Au3Pt2Y3 [P31m], Gd-on-Y substitution, substituted fraction x = 1/9; hybrid DFT (HSE06); density of states within about 0.4 eV of the Fermi level: 0.468 states/eV per atom; spin polarisation near the Fermi level: 2.01 %; net spin moment of the cell: 7.308 μB; largest spin moment on one atom: 7.094 μB
InCu2Ca [Pmma]; hybrid DFT (HSE06); density of states within about 0.4 eV of the Fermi level: 0.305 states/eV per atom
BiAu2BaSb [P4/nmm]; DFT (r2SCAN); lattice constant a: 4.989 Å; lattice constant c: 11.22 Å; density: 10.25 g/cm³; mean distance to the nearest neighbour: 2.946 Å; shortest distance between two atoms: 2.676 Å
Zn3CdMg4O8 [Pm], neutral missing Mg atom (site 2 of 4), 32-atom simulation cell; DFT (r2SCAN); mean outward shift of the defect site's first shell of neighbours: 0.229 Å; largest shift of a host atom: 0.245 Å